With LDA, we obtain for C$_{20}$H$_{12}$F$_2$N$_4$O$_4$ (Cc) (remark: doubtful: the cells may differ in a second way, such as a distortion that only some of them made, so their differences needn't come from the stated change) a calculated bandgap energy of 1.3 eV.
Calculations on F$_3$TlYb (Pm$\bar{3}$m) with WC yield a calculated bandgap energy of 0.0 eV.